Compound, Case, Method, Remark, "Activation energy for defect diffusion (charge +1, 100–400 °C) [eV]", "log D_0 (base 10, D_0 in cm²/s) from the Arrhenius relation D = D_0 exp(-E_a/kT), q = +1, 100 to 400 °C"
interstitial H in amorphous InGaZnO4 of low density (4.75 g/cm³), 168-atom sample no. 3, HISS + transition-state theory with r2SCAN prefactors, "a learned potential made the glass; the activation energy is too high, to judge by measurements", 1.75, -1.9